DFT results

Formula, Symmetry, Case, Method, Remark, Mean density of states in a window of roughly ±0.2 eV centred on EF [states/eV per atom]
VPd7, I4/mmm, "+3% biaxial strain in the (110) plane, other dimensions held", PBEsol, "doubtful: the average over energy may be far from the value at the Fermi level itself, and can even change the other way", 1.105
orthorhombic tungsten phosphide, -, -, vdW-DF-cx, -, 0.401